First-principles data

Ga2GeSe6 [C2/c] by r²SCAN+rVV10 → Vzz(Ga) -6.93 ×10²¹ V/m², ηQ(Ga) 0.76, abs(CQ) for Ga 28.6 MHz, Ga NQR frequency ν_NQR (highest line) 15.6 MHz, Vzz(Ge) -6.54 ×10²¹ V/m², ηQ(Ge) 0.47
RaCoIO6 [P312] by r²SCAN → Vzz(I) 4.36 ×10²¹ V/m², ηQ(I) 0.00, abs(CQ) for I 72.6 MHz, I NQR frequency ν_NQR (highest line) 21.8 MHz, Vzz(O) 12.7 ×10²¹ V/m², ηQ(O) 0.79
Ce2OCl3 [C2/m] by r²SCAN+U → Vzz(O) 0.65 ×10²¹ V/m², ηQ(O) 0.68, abs(CQ) for O 0.405 MHz, O NQR frequency ν_NQR (highest line) 0.113 MHz
KTlReCl6 [P-31c] by r²SCAN+rVV10 → Vzz(K) 1.26 ×10²¹ V/m², ηQ(K) 0.00, abs(CQ) for K 1.84 MHz, K NQR frequency ν_NQR (highest line) 0.922 MHz, Vzz(Tl) 4.50 ×10²¹ V/m², ηQ(Tl) 0.00
RbBiSiTe4 [P21/m] by r²SCAN+rVV10 → Vzz(Rb) 2.04 ×10²¹ V/m², ηQ(Rb) 0.10, abs(CQ) for Rb 6.60 MHz, Rb NQR frequency ν_NQR (highest line) 3.30 MHz, Vzz(Bi) 14.8 ×10²¹ V/m², ηQ(Bi) 0.59
NbV2S [Cmcm] by r²SCAN → Vzz(Nb) 6.60 ×10²¹ V/m², ηQ(Nb) 0.06, abs(CQ) for Nb 51.1 MHz, Nb NQR frequency ν_NQR (highest line) 8.51 MHz, Vzz(V) -2.38 ×10²¹ V/m², ηQ(V) 0.09
BaHoCo4O7 [Cmc2_1] by r²SCAN+U → Vzz(Ba) -12.3 ×10²¹ V/m², ηQ(Ba) 0.59, abs(CQ) for Ba 70.3 MHz, Ba NQR frequency ν_NQR (highest line) 37.2 MHz
CaAg2Sb2 [Cmcm] by r²SCAN → Vzz(Ca) 0.30 ×10²¹ V/m², ηQ(Ca) 0.86, abs(CQ) for Ca 0.292 MHz, Ca NQR frequency ν_NQR (highest line) 0.058 MHz